Simulation summary

Crystal & System & Method & Remark & Result \\
\hline
amorphous HfO$_{2}$ with 6.7 OH/nm² & reaction O-H* + Hf(NO3)4 → O-Hf(NO3)3* + HNO3 at a full inhibitor layer of bis(dimethylamino)dimethylsilane (bound by SiMe2(NMe2)2 + H* → SiC4H12N* + C2H7N; 1.7 per nm²), 1.19 nm² supercell & rev-vdW-DF2//r2SCAN+rVV10 & not checked against measurements; an unconfirmed saddle; one patch of a glass that a learned potential made & E$_{TS}$ − E(separated reactants) -0.57 eV; inhibitor-induced shift in transition-state energy (inhibited minus uninhibited surface, each at its best site) 0.57 eV \\
bare (110) face of tungsten & reaction [C6H5N]H* + SiH2(NEt2)2 → [C6H5N]SiH2(NEt2)* + HNEt2 (SiH2(NEt2)2 = bis(diethylamino)silane) at a full inhibitor layer of aniline (bound by aniline → C6H6N* + ½ H2; 2.7 per nm²), 1.48 nm² supercell & optB88-vdW//r2SCAN+rVV10 & not checked against measurements; an unconfirmed saddle & E$_{TS}$ − E(separated reactants) 0.88 eV; transition-state energy relative to the adsorbed state 1.90 eV \\
clean TiN(100) surface & reaction [CH3O3S]* + Ru(EtCp)2 → EtCp* + [CH3O3S]Ru(EtCp)* (Ru(EtCp)2 = bis(ethylcyclopentadienyl)ruthenium) at a full inhibitor layer of methanesulfonic acid (bound by MeSO3H → CH3SO3* + ½ H2; 5.6 per nm²), less one molecule per cell,, 1.78 nm² supercell & optB88-vdW//r2SCAN+rVV10 & not checked against measurements; a lower path may exist; from a constrained structure, not a true saddle & E$_{TS}$ − E(separated reactants) 6.31 eV; transition-state energy relative to the adsorbed state 7.37 eV \\
bare (0001) face of ruthenium & reaction C7H18NSi* + H2 → SiMe3(NEt2) + H* at a full inhibitor layer of (diethylamino)trimethylsilane (bound by SiMe3(NEt2) → SiC7H18N* + ½ H2; 1.9 per nm²), 1.57 nm² supercell & r2SCAN+rVV10 & this method missed its lab check on layers' densities and losses; the saddle covers only part of the step & E$_{TS}$ − E(separated reactants) -0.06 eV; largest barrier from a minimum on the path itself 0.88 eV \\
bare (111) face of copper & reaction [C6H6N]* + SiH2(NEt2)2 → NEt2* + [C6H6N]SiH2(NEt2) (SiH2(NEt2)2 = bis(diethylamino)silane) at a full inhibitor layer of aniline (bound by aniline → C6H6N* + ½ H2; 5.4 per nm²), 1.48 nm² supercell & optB88-vdW//r2SCAN+rVV10 & not checked against measurements; a higher saddle may lie on the way; a surface atom is drawn up, over an unknown barrier; an unconfirmed saddle; the top may be a constrained point on the way into the layer & E$_{TS}$ − E(separated reactants) 1.66 eV; transition-state energy relative to the adsorbed state 2.42 eV \\
a-MoO$_{3}$ with 4.1 OH/nm² (Mo native oxide model) & reaction [C2H5O]* + Ru(tmm)(CO)3 → [C2H5O]Ru(tmm)(CO)2* + CO (Ru(tmm)(CO)3 = tricarbonyl(trimethylenemethane)ruthenium) at a full inhibitor layer of ethanol (bound by EtOH + OH* → C2H5O* + H2O; 3.4 per nm²), less one molecule per cell,, 1.46 nm² supercell & r2SCAN+rVV10 & not checked against measurements; from a constrained structure, not a true saddle; one patch of a glass that a learned potential made & E$_{TS}$ − E(separated reactants) 1.23 eV; transition-state energy relative to the adsorbed state 1.89 eV \\
amorphous SiO$_{2}$ with 4.1 OH/nm² & reaction O-H* + CoCp(CO)2 → O-Co(CO)2* + CpH (CoCp(CO)2 = dicarbonyl(cyclopentadienyl)cobalt) at a full inhibitor layer of bis(dimethylamino)dimethylsilane (bound by SiMe2(NMe2)2 + H* → SiC4H12N* + C2H7N; 2.1 per nm²), 1.45 nm² supercell & HSE06-D3(BJ)//r2SCAN+rVV10 & not checked against measurements; one patch of a glass that a learned potential made; the slab has a lower form & E$_{TS}$ − E(separated reactants) 1.83 eV; transition-state energy relative to the adsorbed state 2.49 eV; inhibitor-induced shift in transition-state energy (inhibited minus uninhibited surface, each at its best site) 0.78 eV; reaction energy before product desorption, relative to the separated reactants 1.10 eV; overall reaction energy, separated reactants to separated products 1.75 eV \\
amorphous Si3N4 with 4.3 NH2 and 4.3 NH per nm² & reaction [C6H5O]* + MoCl5 → Cl* + [C6H5O]MoCl4 at a full inhibitor layer of phenol (bound by phenol → C6H5O* + H*; 1.7 per nm²), less one molecule per cell,, 1.16 nm² cell & HSE06-D3(BJ)//r2SCAN+rVV10 & not checked against measurements; from a constrained structure, not a true saddle; its edge-sharing tetrahedra may be unusually reactive; one patch of a glass that a learned potential made; the slab has a lower form & E$_{TS}$ − E(separated reactants) 0.86 eV \\